First-principles data

Within r2SCAN+SOC, Au1 Cs1 S2 (space group P4/mbm) is found to have a spin splitting ΔEVB of 0.00 meV, a valence-band spin-splitting coefficient α of 0.00 eV Å, a conduction-band spin splitting of 0.00 meV and a conduction-band spin-splitting coefficient α of 0.00 eV Å.

Within r2SCAN+SOC, Ba1 H6 Li2 Sr1 (space group Fm-3m) is found to have a spin splitting ΔEVB of 0.00 meV, a valence-band spin-splitting coefficient α of 0.00 eV Å, a conduction-band spin splitting of 0.00 meV and a conduction-band spin-splitting coefficient α of 0.00 eV Å.

Within r2SCAN+SOC, Cd₂ZrF₈·6H₂O (space group C2/c) is found to have a spin splitting ΔEVB of 0.00 meV, a valence-band spin-splitting coefficient α of 0.00 eV Å, a conduction-band spin splitting of 0.00 meV and a conduction-band spin-splitting coefficient α of 0.00 eV Å.

Within r2SCAN+SOC, Cs1 P1 Pb1 Se4 (space group Pnma) is found to have a spin splitting ΔEVB of 0.00 meV, a valence-band spin-splitting coefficient α of 0.00 eV Å, a conduction-band spin splitting of 0.00 meV and a conduction-band spin-splitting coefficient α of 0.00 eV Å.

Ca1 F6 Te1 (space group C2/m) was studied in r2SCAN+SOC, where its spin splitting ΔEVB equals 0.00 meV, its valence-band spin-splitting coefficient α equals 0.00 eV Å, its conduction-band spin splitting equals 0.00 meV and its conduction-band spin-splitting coefficient α equals 0.00 eV Å.

Within r2SCAN+SOC, Ba1 Cu2 S2 (space group Fddd) is found to have a spin splitting ΔEVB of 0.00 meV, a valence-band spin-splitting coefficient α of 0.00 eV Å, a conduction-band spin splitting of 0.00 meV and a conduction-band spin-splitting coefficient α of 0.00 eV Å.

Within r2SCAN+SOC, K4 Nb2 O23 Si8 (space group P-1) is found to have a spin splitting ΔEVB of 0.00 meV, a valence-band spin-splitting coefficient α of 0.00 eV Å, a conduction-band spin splitting of 0.00 meV and a conduction-band spin-splitting coefficient α of 0.00 eV Å.

Within r2SCAN+SOC, Cu1 La2 S4 (space group P2₁/c) is found to have a spin splitting ΔEVB of 0.00 meV, a valence-band spin-splitting coefficient α of 0.00 eV Å, a conduction-band spin splitting of 0.00 meV and a conduction-band spin-splitting coefficient α of 0.00 eV Å.

Within r2SCAN+SOC, Al1 Ga2 Te3 (space group C2/m) is found to have a spin splitting ΔEVB of 0.00 meV, a valence-band spin-splitting coefficient α of 0.00 eV Å, a conduction-band spin splitting of 0.00 meV and a conduction-band spin-splitting coefficient α of 0.00 eV Å.

Cs1 Cu1 O2 Rb2 (space group Pnnm) was studied in r2SCAN+SOC, where its spin splitting ΔEVB equals 0.00 meV, its valence-band spin-splitting coefficient α equals 0.00 eV Å, its conduction-band spin splitting equals 0.00 meV and its conduction-band spin-splitting coefficient α equals 0.00 eV Å.

Within r2SCAN+SOC, Ba1 F1 Mg1 P1 (space group P4/nmm) is found to have a spin splitting ΔEVB of 0.00 meV, a valence-band spin-splitting coefficient α of 0.00 eV Å, a conduction-band spin splitting of 0.00 meV and a conduction-band spin-splitting coefficient α of 0.00 eV Å.

Ce2 K2 Se6 Sn1 (space group C2/m) was studied in r2SCAN+SOC, where its spin splitting ΔEVB equals 0.00 meV, its valence-band spin-splitting coefficient α equals 0.00 eV Å, its conduction-band spin splitting equals 0.00 meV and its conduction-band spin-splitting coefficient α equals 0.00 eV Å.